DFT results

1. amorphous InGaZnO4 of low density (5.24 g/cm³), O atom (bonded to 3 In and 1 Ga; 3.86 Å from the defect) at interstitial H (charge +1; as a hydroxyl; nearest metals Zn at 2.5 Å, Zn at 2.5 Å, In at 2.8 Å, In at 2.8 Å and Ga at 2.9 Å): LAK on r2SCAN geometries (remark: such values missed their lab check; a learned potential made the glass; includes a lasting rearrangement of the glass) ¹⁷O quadrupole coupling constant (C_Q) 2.50 MHz